[LDA] platinum dialuminide [Fm-3m], lattice fixed to that of PtIn2: density of electronic states g(E) within roughly 0.2 eV on either side of the Fermi level = 0.446 states/eV per atom, Fermi-surface average of vF = 9.355 10⁵ m/s